Computed values

| crystal | system | theory | remark | result |
|---|---|---|---|---|
| am-Ga₂O₃ | O atom (bonded to 3 Ga; 2.63 Å from the defect) at an O vacancy holding two H (charge +2; as one H on metal and a hydroxyl; the missing O was bonded to 4 Ga; nearest metals Ga at 1.8 Å, Ga at 2.1 Å, Ga at 2.2 Å, Ga at 2.4 Å and Ga at 3.3 Å) | LAK on r²SCAN geometries | such values missed their lab check; a learned potential made the glass | C_Q(¹⁷O) 5.86 MHz |
| amorphous Ga-Zn oxide (Ga:Zn = 1:5) | O atom (bonded to 2 Ga and 2 Zn at 1.93 to 2.12 Å), defect-free, quenched sample 2 | LAK on r²SCAN geometries | such values missed their lab check; a learned potential made the glass | C_Q(¹⁷O) 2.37 MHz |
| InGaZnO₄ quenched into the amorphous state at 3 K ps⁻¹ | O atom (bonded to 4 In; 2.65 Å from the defect) at an O vacancy holding one H (charge -1; as H on metal; the missing O was bonded to 2 In and 1 Zn; nearest metals Zn at 1.4 Å, Ga at 1.5 Å, In at 2.4 Å, Zn at 2.9 Å and Zn at 3.5 Å) | r²SCAN | such values missed their lab check; a learned potential made the glass; metals trap two of the electrons, and in HSE06 such forms are almost never as stable as charge +1 | C_Q(¹⁷O) -2.33 MHz; asymmetry parameter of the nuclear quadrupole interaction 0.87 |
| amorphous In-Ga-Zn oxide (In:Ga:Zn = 1:2:1) | O atom (bonded to 2 Ga and 1 Zn; 2.89 Å from the defect) at an O vacancy holding two H (charge +2; as one H on metal and a hydroxyl; the missing O was bonded to 1 Ga and 3 Zn; nearest metals Zn at 1.8 Å, Zn at 1.9 Å, Zn at 2.1 Å, Ga at 2.4 Å and In at 3.4 Å) | r²SCAN | such values missed their lab check; a learned potential made the glass | C_Q(¹⁷O) 5.44 MHz; asymmetry parameter of the nuclear quadrupole interaction 0.55 |
| a-InGaZnO (In:Ga:Zn = 2:2:1) | O atom (bonded to 3 In and 1 Zn at 2.12 to 2.25 Å), quenched structure 8, no defects | r²SCAN | such values missed their lab check; a learned potential made the glass | C_Q(¹⁷O) 2.38 MHz; asymmetry parameter of the nuclear quadrupole interaction 0.83 |
| a-InGaZnO (In:Ga:Zn = 10:1:1) | O atom (bonded to 3 In; 3.75 Å from the defect) at interstitial H (charge -1; as a hydroxyl; nearest metals Ga at 2.4 Å, In at 2.8 Å, In at 3.0 Å, In at 3.1 Å and In at 3.1 Å) | r²SCAN | such values missed their lab check; a learned potential made the glass; metals trap two of the electrons, and in HSE06 such forms are almost never as stable as charge +1; includes a lasting rearrangement of the glass | C_Q(¹⁷O) 5.11 MHz; asymmetry parameter of the nuclear quadrupole interaction 0.43 |
| amorphous indium-zinc oxide (1:3 In:Zn) | O atom (bonded to 2 In and 2 Zn; 3.18 Å from the defect) at an O vacancy (charge 0; the missing O was bonded to 2 In and 1 Zn; nearest metals Zn at 1.6 Å, In at 1.9 Å, In at 2.3 Å, Zn at 2.7 Å and Zn at 3.1 Å) | LAK on r²SCAN geometries | such values missed their lab check; a learned potential made the glass; it may ionize in a larger cell; the sign means little, as η is near 1 | C_Q(¹⁷O) 1.11 MHz |
| a-InGaZnO (In:Ga:Zn = 3:2:1) | O atom (bonded to 2 In and 1 Ga; 3.09 Å from the defect) at an O vacancy (charge 0; the missing O was bonded to 2 In, 1 Ga and 1 Zn; nearest metals Zn at 1.7 Å, Ga at 1.7 Å, In at 2.6 Å, In at 3.0 Å and In at 3.7 Å) | r²SCAN | such values missed their lab check; a learned potential made the glass | C_Q(¹⁷O) 5.31 MHz; asymmetry parameter of the nuclear quadrupole interaction 0.56 |
| a-InGaZnO (In:Ga:Zn = 2:1:1) | O atom (bonded to 3 In and 1 Zn; to 3 In without the defect; 3.01 Å from the defect) at an O vacancy holding one H (charge -1; as H on metal; the missing O was bonded to 1 In and 2 Ga; nearest metals Ga at 1.9 Å, In at 2.0 Å, Ga at 2.7 Å, Zn at 3.1 Å and Zn at 3.3 Å) | LAK on r²SCAN geometries | such values missed their lab check; a learned potential made the glass; it may ionize in a larger cell; metals trap two of the electrons, and in HSE06 such forms are almost never as stable as charge +1 | C_Q(¹⁷O) 2.29 MHz |
| am-In₂O₃ | O atom (bonded to 3 In at 2.05 to 2.15 Å), quenched structure 2, no defects | HSE06 on r²SCAN geometries | such values missed their lab check; a learned potential made the glass | C_Q(¹⁷O) -3.96 MHz |
| a-InGaZnO (In:Ga:Zn = 2:3:1) | O atom (bonded to 1 In, 1 Ga and 1 Zn; 3.39 Å from the defect) at interstitial H (charge -1; as a hydroxyl; nearest metals Ga at 2.5 Å, Ga at 2.7 Å, In at 2.8 Å, In at 3.0 Å and Ga at 3.2 Å) | HSE06 on r²SCAN geometries | such values missed their lab check; a learned potential made the glass; it may ionize in a larger cell; metals trap two of the electrons, and in HSE06 such forms are almost never as stable as charge +1 | C_Q(¹⁷O) 3.69 MHz |
| a-InGaZnO (In:Ga:Zn = 1:3:6) | O atom (bonded to 1 Ga and 2 Zn at 1.79 to 2.04 Å), quenched structure 3, no defects | r²SCAN with semicore states | such values missed their lab check; a learned potential made the glass | C_Q(¹⁷O) 4.55 MHz |
| amorphous In-Ga-Zn oxide (In:Ga:Zn = 1:1:4) | O atom (bonded to 1 In, 1 Ga and 2 Zn at 1.84 to 2.24 Å), defect-free, quenched sample 1 | LAK on r²SCAN geometries | such values missed their lab check; a learned potential made the glass | C_Q(¹⁷O) -1.72 MHz |
| amorphous indium-zinc oxide (5:1 In:Zn) | O atom (bonded to 3 In and 1 Zn; 2.63 Å from the defect) at an O vacancy holding two H (charge +2; as one H on metal and a hydroxyl; the missing O was bonded to 4 In and 1 Zn; nearest metals Zn at 2.0 Å, In at 2.3 Å, In at 2.6 Å, In at 2.7 Å and In at 2.8 Å) | LAK on r²SCAN geometries | such values missed their lab check; a learned potential made the glass | C_Q(¹⁷O) -1.76 MHz |
| amorphous In-Ga-Zn oxide (In:Ga:Zn = 5:1:3) | O atom (bonded to 3 In; to 3 In and 1 Zn without the defect; 1.67 Å from the defect) at interstitial H (charge +1; as a hydroxyl; nearest metals Zn at 2.2 Å, Ga at 2.4 Å, In at 2.5 Å, In at 2.8 Å and In at 2.9 Å) | HSE06 on r²SCAN geometries | such values missed their lab check; a learned potential made the glass | C_Q(¹⁷O) 4.00 MHz |
| amorphous gallium-zinc oxide (1:1 Ga:Zn) | O atom (bonded to 1 Ga and 3 Zn; 2.98 Å from the defect) at interstitial H (charge -1; as H on metal; nearest metals Zn at 1.6 Å, Ga at 2.6 Å, Zn at 2.6 Å, Zn at 3.0 Å and Ga at 3.1 Å) | LAK on r²SCAN geometries | such values missed their lab check; a learned potential made the glass; usually not the lowest form at this charge | C_Q(¹⁷O) -2.04 MHz |
| amorphous indium-zinc oxide (1:1 In:Zn) | O atom (bonded to 3 Zn; to 4 Zn without the defect; 1.45 Å from the defect) at interstitial H (charge +1; as a hydroxyl; nearest metals Zn at 2.4 Å, In at 2.5 Å, Zn at 2.6 Å, In at 2.7 Å and Zn at 2.7 Å) | HSE06 on r²SCAN geometries | such values missed their lab check; a learned potential made the glass; includes a lasting rearrangement of the glass; the sign means little, as η is near 1 | C_Q(¹⁷O) 2.49 MHz |
| amorphous gallium-zinc oxide (1:2 Ga:Zn) | O atom (bonded to 1 Ga and 3 Zn; 2.68 Å from the defect) at an O vacancy (charge 0; the missing O was bonded to 1 Ga and 2 Zn; nearest metals Zn at 1.4 Å, Ga at 1.5 Å, Zn at 2.2 Å, Ga at 3.2 Å and Ga at 3.5 Å) | LAK on r²SCAN geometries | such values missed their lab check; a learned potential made the glass | C_Q(¹⁷O) 2.38 MHz |
| a-InGaZnO (In:Ga:Zn = 1:3:2) | O atom (bonded to 2 In and 1 Zn; 3.06 Å from the defect) at an O vacancy (charge 0; the missing O was bonded to 1 In, 1 Ga and 2 Zn; nearest metals Ga at 1.4 Å, Zn at 1.4 Å, In at 2.5 Å, Zn at 2.7 Å and Zn at 3.4 Å) | LAK on r²SCAN geometries | such values missed their lab check; a learned potential made the glass; the sign means little, as η is near 1 | C_Q(¹⁷O) -4.34 MHz |
| a-InGaZnO (In:Ga:Zn = 3:1:2) | O atom (of a hydroxyl; neighbours In at 2.21 Å (which has 6 O), In at 2.21 Å (5 O), In at 2.21 Å (6 O); H at 0.999 Å; 1.0 Å from the defect) at interstitial H (charge +1; as a hydroxyl; nearest metals Ga at 2.4 Å, In at 2.6 Å, In at 2.6 Å, Zn at 2.7 Å and In at 2.8 Å) | LAK on r²SCAN geometries | such values missed their lab check; a learned potential made the glass | C_Q(¹⁷O) -4.83 MHz; asymmetry parameter of the nuclear quadrupole interaction 0.57 |
| a-InGaZnO (In:Ga:Zn = 5:1:6) | O atom (bonded to 1 In and 3 Zn at 1.90 to 2.25 Å), quenched structure 2, no defects | r²SCAN with semicore states | such values missed their lab check; a learned potential made the glass | C_Q(¹⁷O) -1.38 MHz |
| amorphous In-Ga-Zn oxide (In:Ga:Zn = 4:2:3) | O atom (bonded to 2 In, 1 Ga and 1 Zn; 3.72 Å from the defect) at an O vacancy holding two H (charge 0; as two H on metals; the missing O was bonded to 4 In; nearest metals In at 2.1 Å, In at 2.2 Å, In at 2.6 Å, In at 2.6 Å and In at 3.3 Å) | LAK on r²SCAN geometries | such values missed their lab check; a learned potential made the glass | C_Q(¹⁷O) 3.14 MHz |
| a-InGaZnO (In:Ga:Zn = 4:1:1) | O atom (bonded to 2 In and 1 Zn; 3.11 Å from the defect) at an O vacancy (charge +2; the missing O was bonded to 2 In and 2 Zn; nearest metals In at 2.0 Å, Zn at 2.4 Å, In at 2.7 Å, Zn at 2.8 Å and In at 3.4 Å) | HSE06 on r²SCAN geometries | such values missed their lab check; a learned potential made the glass; includes a lasting rearrangement of the glass | C_Q(¹⁷O) 6.92 MHz |
| amorphous In-Ga-Zn oxide (In:Ga:Zn = 1:1:2) | O atom (bonded to 2 In and 1 Zn; 3.71 Å from the defect) at interstitial H (charge -1; as H on metal; nearest metals Ga at 1.6 Å, Zn at 2.1 Å, Ga at 2.6 Å, Zn at 2.7 Å and Ga at 3.1 Å) | r²SCAN | such values missed their lab check; a learned potential made the glass; usually not the lowest form at this charge | C_Q(¹⁷O) 5.03 MHz; asymmetry parameter of the nuclear quadrupole interaction 0.34 |